{"compound": "a shorted capacitor of tetragonal (P4mm) BaTiO3 (001) between Fe(001) electrodes", "system": "16 cation planes thick, ending in TiO2 below and BaO above, bcc Fe strained to fit the film, abrupt single-domain model, polarized away from the top interface, at the interface that the polarization points toward", "method": "r2SCAN+rVV10", "remark": "not checked against measurements", "film–electrode spacing, measured from the outermost cations to the first electrode plane [Å]": 1.88, "buckling of the first electrode layer [Å]": 0.00, "Bader charge per unit area of the electrode half nearer the interface [e/nm²]": 2.23, "mean magnetic moment in the electrode's first plane [μB]": 2.92, "⟨q_Bader⟩ of the film's outermost O atoms [e]": -1.27, "Δz_max of the film's O beyond its outermost cations [Å]": -0.05}
{"compound": "a shorted capacitor of tetragonal (P4mm) PbZr0.5Ti0.5O3 (001) between Au(001) electrodes", "system": "16 cation planes thick, ending in (Zr,Ti)O2 below and PbO above, ordered alloy, fcc Au strained to fit the film, abrupt single-domain model, polarized toward the top interface, at the interface that the polarization points away from", "method": "r2SCAN+rVV10", "remark": "not checked against measurements", "film–electrode spacing, measured from the outermost cations to the first electrode plane [Å]": 2.54, "buckling of the first electrode layer [Å]": 0.03, "Bader charge per unit area of the electrode half nearer the interface [e/nm²]": 1.51, "⟨q_Bader⟩ of the film's outermost O atoms [e]": -1.18, "Δz_max of the film's O beyond its outermost cations [Å]": 0.33}